First-principles data

Compound  Case  Functional  Remark  Result
gaseous BH(NMe2)2  name: bis(dimethylamino)borane  ωB97M-V//ωB97X-D3(BJ)  -  first vertical ionization energy 7.85 eV
wurtzite-type AlN with zinc substituted on 16.7% and titanium on 16.7% of the cation sites  stress-free, Al32Zn8Ti8N48 SQS supercell, one configuration  DFT-r2SCAN  not checked against measurements  a-axis length 3.168 Å; c-axis length 5.039 Å